Calculations on the reaction RuCl2(CO)3* → RuCl2(CO)2* + CO* on Ru(0001) precovered with 3.9 Cl per nm² (1.02 nm² cell) with optB88-vdW//rev-vdW-DF2 (remark: the same calculation in rev-vdW-DF2 missed its lab check on clean surfaces' barriers; the saddle has no imaginary mode on a rigid slab; the layer rearranges into a higher form than its reference, and a lower one may exist) yield a ΔEa,app (covered − clean), with gas-phase reference states of 0.76 eV. Calculations on diffusion of the substitutional S–Al-vacancy pair along the Σ3 (111)[1-10] STGB of CsCl-type RhAl with r²SCAN (remark: not checked against measurements) yield an energy of the defect at the boundary minus that of the same defect in bulk RhAl of -1.97 eV. Calculations on an O atom (in C4H13N2OSn; bonded to H and Sn) of the adsorbed product of the step O-Sn(NMe2)3* + H2O → O-Sn(NMe2)2(OH)* + HNMe2 (earlier: Sn(NMe2)4 binds at O-H and loses NMe2 as HNMe2) on hydroxylated cubic bixbyite In2O3(111) (3.4 bridging OH/nm²) (at a coverage of 0.56/nm²) with PBEsol ΔSCF on r2SCAN+rVV10 geometries (remark: its lab check passed, but had no case like this; the product may have lower forms) yield an O 1s binding energy (referenced to the vacuum level of the adsorbate-free surface, calibrated to one measured line) of 535.20 eV and an O 1s chemical shift referenced to the substrate's own O 1s line of 1.15 eV. Calculations on a substitutional P impurity at the Si site neighboring interstitial H in hafnon (hafnium orthosilicate) (charge -2, atom: Si with 1 H at 1.55 Å, 4 O at 1.73 to 1.78 Å and 1 P at 2.30 Å, 1.5 Å from the defect) with r²SCAN yield a ground-state partial charge on silicon from Bader analysis of 3.10 e and a change in Si Bader charge relative to the perfect crystal of -0.09 e. With RPBE//rev-vdW-DF2, we obtain for *HCOOH → *COOH + *H on CO*-precovered Mo(110), 10.7 CO* nm⁻² (slab area 1.12 × 10⁻¹⁴ cm² per cell) (remark: the barrier may be too high, as the path starts above the reactants' lowest state) a reverse activation barrier from the separately adsorbed products of 1.02 eV and a ΔEa,app (covered − clean), with gas-phase reference states of 2.23 eV. With r2SCAN+rVV10, we obtain for GaN(10-10) with one OH on each top Ga and one H on each top N, after adsorption of 4.1 HF per nm² (periodic surface cell, 0.99 nm² in area) (remark: a rebuilt layer, which a real surface needn't reach) a mean Bader charge per added hydrogen atom bonded to 1 N of 0.41 e and a mean length of the H-N bonds formed by added H with N coordination number 1 of 1.016 angstrom. With rev-vdW-DF2, we obtain for the reaction CH2CHCH2O* + O* → CH2CHCHO* + OH* on Ni(111) (remark: this method missed its lab check) an activation barrier with respect to the separately adsorbed reactants of 1.21 eV. With r²SCAN, we obtain for a Hf monovacancy neighboring interstitial H in monoclinic hafnium dioxide (μ_tot(q = -2) = 1 μB, μ_tot(q = -3) = 0 μB) (remark: one charge is never the lowest (negative U); from an extrapolated curve; such values missed their lab check) a ΔE_rel at q = -2, initial geometry q = -3 of 0.93 eV and a Huang–Rhys factor S for relaxation in charge state -2 from the geometry of charge state -3 of 25.